Calculations on Al₃GaS₄Te₂ [Cm] with revTPSS yield a calculated lowest direct bandgap of 0.333 eV. Calculations on CaO [P63/mmc] (+0.75% biaxial strain in the (0001) plane) with HISS yield a calculated lowest direct bandgap of 5.874 eV. Measurements on unstrained CaO (phase not stated) find a smallest direct gap of 6.88 eV (2 K, at X). Calculations on ScAgSe2 [P-3m1] with HSE06 hybrid DFT yield a calculated lowest direct bandgap of 2.219 eV. Calculations on Ba₃Ti₂S₇ [I4/mmm] (under an applied pressure of 2 GPa) with HSE06 hybrid DFT (remark: doubtful) yield a calculated lowest direct bandgap of 0.733 eV. With HSE12s+SOC, we obtain for ScZn₃InO₆ [R3m] (under an applied pressure of 4 GPa) a calculated lowest direct bandgap of 3.536 eV. With B3LYP+SOC, we obtain for Mg₃Zn₃GeS₈ [C2/m] a calculated lowest direct bandgap of 1.469 eV. Calculations on NaHf₂N₃ [P-3m1] with M06 yield a calculated lowest direct bandgap of 4.562 eV. Calculations on AlHCl [I4/mmm] (lattice fixed to that of InHCl) with MN15-L yield a calculated lowest direct bandgap of 2.661 eV. Calculations on AgPF4 [P4/mmm] with DFT-LDA yield a calculated lowest direct bandgap of 1.447 eV. Calculations on Cs₂SrCdCl₆ [Fm-3m] (-1.6% (110) biaxial strain) with HSE06 hybrid DFT yield a calculated lowest direct bandgap of 5.648 eV, a ΔE vs. the undeformed cell of 3.036 meV atom⁻¹ and a half-trace of the in-plane stress tensor (compression negative) of -0.718 GPa. Calculations on Ag₂NaLiZn₂Se₄ [C222] with HSE06 hybrid DFT yield a calculated lowest direct bandgap of 2.248 eV. With HSE06 hybrid DFT, we obtain for PtS [P4₂/mmc] (uniaxial strain ε = -1% along [100]) a calculated lowest direct bandgap of 1.771 eV, a ΔE vs. the undeformed cell of 0.994 meV atom⁻¹ and a tension-positive uniaxial stress of -1.707 GPa. Measurements on unstrained PtS (P42/mmc) find an optical gap of 0.8 eV (298 K).